Calculated properties

Crystal	Case	Functional	Remark	Segregation energy from the sixth atomic layer to the top atomic layer (negative if favourable) [eV]	Segregation energy from the sixth atomic layer to the second atomic layer (negative if favourable) [eV]	Segregation energy from the sixth atomic layer to the third atomic layer (negative if favourable) [eV]	Segregation energy from the sixth atomic layer to the fourth atomic layer (negative if favourable) [eV]
clean GaSb(110)	neutral Cd atom on Ga's site, 1.58 nm² cell	RPBE//r2SCAN+rVV10	r2SCAN+rVV10 missed its lab check	-0.29	-0.25	0.01	-0.01